First-principles data

Task: estimate the rev-vdW-DF2 result for the decomposition of chemisorbed or physisorbed Ni(C₂H₅)Cl to surface-bound Ni(C₂H₄)Cl and H on Al/Ni-terminated NiAl(110) (remark: this method missed its lab check; the barrier may be too low, as DFT didn't follow the whole path).
Answer: activation barrier relative to the adsorbed reactant 0.49 eV

Task: estimate the HSE06 on r²SCAN geometries result for an O atom (bonded to 3 Ga at 1.82 to 1.96 Å) in a-Ga₂O₃ (quenched, defect-free, sample ID 3) (remark: such values missed their lab check; a learned potential made the glass).
Answer: ¹⁷O quadrupolar coupling constant C_Q 5.08 MHz

Task: estimate the LAK on r²SCAN geometries result for an O atom (neighbours Zn at 2.03 Å (which has 4 O), In at 2.19 Å (4 O), In at 2.21 Å (5 O), In at 2.23 Å (5 O); 3.51 Å from the defect) at an O vacancy (charge +1; the missing O was bonded to 3 In; nearest metals In at 2.1 Å, In at 2.2 Å, In at 2.3 Å, Ga at 3.0 Å and Ga at 3.4 Å) in amorphous phase of In-Ga-Zn-O with 3:2:1 cation stoichiometry (remark: a learned potential made the glass; it may ionize in a larger cell; this form is never the stable one in HSE06).
Answer: s contribution to the local spin moment in the PAW sphere 0.006 electrons and p-projected spin density integrated over the atomic PAW sphere 0.039 electrons

Q: What does scalar-relativistic r²SCAN give for the neon–tungsten neutral-atom pair in isolation (lowest-energy state found, ratio of the interatomic potential to the unscreened nuclear repulsion) (remark: not checked against measurements)?
A: The screening function at an interatomic distance of 0.25 Å is 0.166, the screening function at an interatomic distance of 0.3 Å is 0.128, the screening function at an interatomic distance of 0.35 Å is 0.0990, the screening function at an interatomic distance of 0.4 Å is 0.0781, the screening function at an interatomic distance of 0.45 Å is 0.0626 and the screening function at an interatomic distance of 0.5 Å is 0.0506.

Task: estimate the ωB97M-V//PBE0-D3(BJ) result for the gas-phase reaction Mo(OMe)4 → Mo(OMe)3 + OMe (remark: not checked against measurements; a ground state's spin is unsure).
Answer: bond dissociation energy at 298 K (as an enthalpy) 306.9 kJ/mol, Gibbs free energy of reaction at 298 K and 1 bar 251 kJ/mol, Gibbs free energy of reaction at 500 K and 1 bar 211 kJ/mol and Gibbs free energy of reaction at 700 K and 1 bar 171 kJ/mol

Task: estimate the ωB97M-V/SMD//B3LYP-D4 with no outer waters result for the aqueous equilibrium [In(H2O)6]³⁺ + C2H8N2 ⇌ [In(C2H8N2)(H2O)4]³⁺ + 2 H2O (ligand, in any protonation state: ethylenediamine) (remark: this method missed its lab check; the method's mean absolute error on like measurements is 8.1 log units).
Answer: common logarithm of the equilibrium binding constant at 25 °C 16.7 and standard reaction free energy ΔG° at 25 °C -95.5 kJ/mol

Q: What does detailed balance with unit sticking on rev-vdW-DF2 give for SiH3Cl adsorbed on Si/Ti-terminated Ti5Si3(0001) (remark: this method missed its lab check on binding energies; the program warned about an electronic state)?
A: The log10 k_des (s⁻¹) at 200 °C is -10.9, the log10 k_des (s⁻¹) at 300 °C is -6.1 and the log10 k_des (s⁻¹) at 400 °C is -2.8.

Q: What does RPBE give for iron at the silicon position in NiSi in Pnma?
A: The on-site magnetic moment of the Fe point defect, component along the net moment of the supercell is 2.97 μB.

Task: estimate the rev-vdW-DF2//r²SCAN+rVV10 result for the reaction O-[C5H15N2Si]* + Hf(NMe2)4 → O-Hf(NMe2)3* + [C5H15N2Si]NMe2 (Hf(NMe2)4 = tetrakis(dimethylamido)hafnium) at a full inhibitor layer of tris(dimethylamino)(methyl)silane (bound by SiMe(NMe2)3 + H* → SiC5H15N2* + C2H7N; 1.4 per nm²), less one molecule per cell, on amorphous SiO₂ with 4.1×10¹⁴ OH/cm² (1.45 nm² of surface per supercell) (remark: not checked against measurements; one patch of a glass that a learned potential made; the slab has a lower form).
Answer: apparent barrier (transition state vs. separated reactants) 0.74 eV, activation barrier from the adsorbed state 1.87 eV, reaction energy from the separated reactants to the adsorbed products -0.04 eV and energy of the separated products relative to the separated reactants -0.10 eV

Task: estimate the harmonic transition-state theory on rev-vdW-DF2 result for C₂H₄(ads) → CH₂CH(ads) + H(ads) on the Ir(211) surface (remark: this method missed its lab check on barriers).
Answer: lg(k_fwd/s⁻¹) at 200 °C 10.9, lg(k_fwd/s⁻¹) at 300 °C 11.2, lg(k_fwd/s⁻¹) at 400 °C 11.5, common logarithm of the rate constant of the back reaction in s⁻¹ per site, at 300 °C and unit coverages 7.3 and log10 of the reactive sticking probability at 300 °C 0.0

Task: estimate the r²SCAN+rVV10//rev-vdW-DF2 result for CH₃Cl on Mo/N-terminated β-Mo₂N(001) (remark: the same calculation in rev-vdW-DF2 missed its lab check on binding energies).
Answer: G_ads (harmonic), 10 Pa, 200 °C 0.25 eV, G_ads (harmonic), 10 Pa, 300 °C 0.46 eV and G_ads (harmonic), 10 Pa, 400 °C 0.68 eV

Task: estimate the ωB97M-V//r²SCAN+rVV10 result for XeF₂ adsorbed on hydroxylated hexagonal La₂O₃(0001) with 10.0 OH per nm² (coverage 0.83 per nm², reacted: split into Xe (unbound) and 2 × F (on La), 2 Xe-F bonds opened) (remark: not checked against measurements; one of several forms of this termination; the surface is metastable, as it has a lower form; other products may be lower).
Answer: reactive adsorption energy relative to the gas-phase molecule (negative = exothermic) -5.00 eV

Q: What does r²SCAN ΔSCF on r²SCAN+rVV10 geometries give for a surface Hf atom (bonded to 6 O, and to I of the adsorbate; 1.8 Å below the adsorbate-free surface's top heavy atom) beside the adsorbed product of the step O-H* + O-HfI3* → (O)2HfI2* + HI (earlier: HfI4 binds at O-H and loses I as HI) on hydroxylated monoclinic HfO2(-111), with 2.3 terminal OH and 2.3 bridging OH per nm² (coverage 0.76 per nm²) (remark: its lab check passed, but had no case like this; its calibration, in a metal, may not carry over; the product may have lower forms; less sure for a transition metal in a compound)?
A: The Hf 4f7/2 core-electron binding energy (CEBE) from the adsorbate-free substrate's vacuum level on a scale anchored to one measured line is 21.37 eV.

Q: What does r²SCAN+rVV10 give for the etch step (*Si)GeBr3 + Br(g) → *Si• + GeBr4(g) (Br• breaking the last Ge-Si back bond, from the Ge side) on Si(111) whose top-layer Si atoms each carry one H (periodic surface cell, 1.15 nm² in area) (remark: the saddle covers only a later part of the step; without the halogen atom's spin-orbit coupling)?
A: The ZPVE correction to the saddle-point energy relative to isolated reactants is -0.02 eV.

Task: estimate the r²SCAN+rVV10 result for the reaction Y-O + H2O → Y-OH + H-O of one molecule with one Y-O bond in amorphous Y2O3 (at one 2.27 Å bond picked for a low product and as typical, with the attacked Y bonded to 7 O, and the leaving O to 4 Y at angles of 93°, 123° and 133° to the bond) (remark: this method missed its lab check on reaction energies; a learned potential made the glass; other bonds change too; the search is unsure in glasses with a metal; the attacked bond doesn't fully break).
Answer: ΔG of reaction at 25 °C, 1 bar per gas -1.06 eV, ΔG of reaction at 400 °C, 1 bar per gas -0.43 eV and ΔG of reaction at 900 °C, 1 bar per gas 0.37 eV

Task: estimate the optB88-vdW//rev-vdW-DF2 result for the elementary step CH₃C(C)N* + * → CH₂C(C)N* + H* on Al₃Ta(110) with Al termination (remark: not checked against measurements).
Answer: ΔE_rxn (species adsorbed separately) 0.85 eV